Calculated properties

- K2Ce(NO3)6 (P2_1/c, No. 14): DFT-r2SCAN elastic constant (C44) 13.6 GPa, elastic constant (C55) 5.9 GPa, elastic constant (C66) 14.4 GPa, elastic constant (C15) 0.9 GPa, elastic constant (C25) 0.9 GPa, elastic constant (C35) -1.2 GPa
- Ni3Pt4Ga2 (C2/m, No. 12): DFT-r2SCAN elastic constant (C44) 74.4 GPa, elastic constant (C55) 53.2 GPa, elastic constant (C66) 85.2 GPa, elastic constant (C15) 24.4 GPa, elastic constant (C25) -3.8 GPa, elastic constant (C35) -20.3 GPa